SCAN gives a (010) film of YScInN3 (about 7 Å thick (on the ordered crystal's own axes), with Al for the outermost Y) a CBM depth below vacuum of 3.82 eV.